Calculated properties

DFT-PBEsol run on B2 O6 Sn1 Zn1 in R-3 finished: thermal pressure coefficient at 300 K (PBEsol) = 3.13 MPa/K, PBEsol magnitude of the mean linear thermal expansivity at T = 300 K = 7.0 ppm/K
DFT-PBEsol run on Ti2CH in P3m1 finished: thermal pressure coefficient at 300 K (PBEsol) = 2.63 MPa/K
DFT-PBEsol run on Dy1 N2 W1 in C2/m finished: thermal pressure coefficient at 300 K (PBEsol) = 4.41 MPa/K, PBEsol magnitude of the mean linear thermal expansivity at T = 300 K = 5.8 ppm/K
DFT-PBEsol run on Ir3 Nb1 in Pm-3m finished: thermal pressure coefficient at 300 K (PBEsol) = 6.25 MPa/K, PBEsol magnitude of the mean linear thermal expansivity at T = 300 K = 6.1 ppm/K
DFT-PBEsol run on Ag1 Cd1 in Pnma finished: thermal pressure coefficient at 300 K (PBEsol) = 5.96 MPa/K
DFT-PBEsol run on B4 C4 Pr1 Th1 in P4/m finished: thermal pressure coefficient at 300 K (PBEsol) = 2.62 MPa/K, PBEsol magnitude of the mean linear thermal expansivity at T = 300 K = 5.0 ppm/K
DFT-PBEsol run on Ca1 Pd1 Tl1 in P-62m finished: thermal pressure coefficient at 300 K (PBEsol) = 3.19 MPa/K
DFT-PBEsol run on Na1 Sb1 Te2 in R-3m finished: thermal pressure coefficient at 300 K (PBEsol) = 2.03 MPa/K
DFT-PBEsol run on B2 SmZn finished: thermal pressure coefficient at 300 K (PBEsol) = 2.38 MPa/K, magnitude of the PBEsol isochoric thermal pressure coefficient γV at 300 K = 2.38 MPa/K
DFT-PBEsol run on As3 Ca2 Pd2 Pt2 in I-4m2 finished: thermal pressure coefficient at 300 K (PBEsol) = 3.19 MPa/K
DFT-PBEsol run on P1 Sb1 Th1 Y1 in R3m finished: thermal pressure coefficient at 300 K (PBEsol) = 2.16 MPa/K, magnitude of the PBEsol isochoric thermal pressure coefficient γV at 300 K = 2.16 MPa/K
DFT-PBEsol run on P2 Th1 Y1 in R-3m finished: thermal pressure coefficient at 300 K (PBEsol) = 2.32 MPa/K, magnitude of the PBEsol isochoric thermal pressure coefficient γV at 300 K = 2.32 MPa/K
DFT-PBEsol run on B2 Re1 Ti2 in P4/mbm finished: thermal pressure coefficient at 300 K (PBEsol) = 4.24 MPa/K
DFT-PBEsol run on Al3B4N in Cm finished: thermal pressure coefficient at 300 K (PBEsol) = 2.79 MPa/K
DFT-PBEsol run on BaBi3 in Pm-3m finished: thermal pressure coefficient at 300 K (PBEsol) = 4.11 MPa/K, magnitude of the PBEsol isochoric thermal pressure coefficient γV at 300 K = 4.11 MPa/K
DFT-PBEsol run on antiperovskite Ni3InN finished: thermal pressure coefficient at 300 K (PBEsol) = 7.08 MPa/K